* Mg3SSe2 in P3m1, uniaxial strain ε = -0.5% along [11-20]: DFT (PBE) lowest optical phonon at the zone centre (negative if imaginary) 48.98 cm⁻¹, mean electronic relative permittivity 4.450
* Ga4Al4NP7 in Cm: DFT (PBE) volume 20 Å³/atom
* SnMoS4 in P-6m2: PET-MAD-S 1.6+D3(BJ) (machine-learned potential) volume 20 Å³/atom
* ErSi2 in P6/mmm, -3% biaxial strain parallel to (0001): r2SCAN meta-GGA theoretical band gap 0.0 eV